Computed values

manganese gallium nitride [Pm-3m, No. 221] was studied in GGA-PBE, where its magnetic moment equals 0.60 μB per atom.
Within GGA-PBE, Ge3C [P-4m2] is found to have a density of electronic states g(E) within roughly 0.2 eV on either side of the Fermi level of 0.116 states/eV per atom, a G_VRH of 62.58 GPa, a Hill Young's modulus EH of 153.1 GPa, a C11 of 168.0 GPa, a C12 of 48.37 GPa and a C13 of 56.84 GPa.
tin carbide [P6_3mc, No. 186] was studied in GGA-PBE (remark: without LO-TO splitting), where its maximum zone-center phonon frequency (no LO-TO splitting) equals 631 1/cm.
Within r²SCAN, TaNbW2O8 [Cmm2] (-1% biaxial strain in the (010) plane) is found to have an atomic volume of 11.4 Å³/atom.
high quartz (silicon dioxide) was studied in HSE06+D3(BJ), where its calculated band gap equals 7.43 eV. Experimentally, SiO2 (hexagonal, P3121) has a band gap of 8.9 eV (direct).
Within r²SCAN, VNbTi2Si4 [Pmmm, No. 47] ((001) in-plane biaxial strain of +3%) is found to have a density of electronic states g(E) within roughly 0.2 eV on either side of the Fermi level of 0.540 states/eV per atom.
Within MACE-MPA-0 (machine-learned potential), Ga2PAs [Pmn2_1, No. 31] is found to have an atomic volume of 22.2 Å³/atom.
Within GGA-PBEsol, a sheet of Bi3SbTe6 (+3.2% biaxial strain in its plane) (remark: doubtful) is found to have a harmonic average of the effective mass of holes over crystal directions of 0.584 m₀.